## amorphous phase of GeS₂, reaction Ge-S + H2S → Ge-SH + H-S of one molecule with one Ge-S bond, one 2.26 Å bond taken as typical, in a 82° Ge–S–Ge linkage with 4 S on the attacked Ge and 2 Ge on the leaving-group S, on reaching the transition state
r2SCAN+rVV10 results
remark: a learned potential made the glass
net charge on the attacked Ge by Bader partitioning: 1.37 e
Bader charge of the leaving sulfur: -0.82 e
Bader charge q of the S from the incoming molecule: -0.14 e
atoms-in-molecules (AIM) net charge of the transferred hydrogen: 0.16 e